V4ZnC2S [P-6m2, no. 187] | PET-MAD-S 1.6 (machine-learned potential) (remark: without LO-TO splitting) | highest zone-center phonon 655 cm-1
YScIn2N4 [P4mm, no. 99] | DFT-PBEsol (remark: without LO-TO splitting) | highest zone-center phonon 607 cm-1